PET-OMat-S (machine-learned potential) predicts that Fe2AsI (No. 187) has a c44 of 6.35 GPa and a polycrystalline Poisson's ratio ν (Hill average) of 0.337.